{"formula": "Ba2PdPt2", "sg": "Immm, no. 71", "xc": "r2SCAN", "ΔE_f [eV per atom]": -0.79}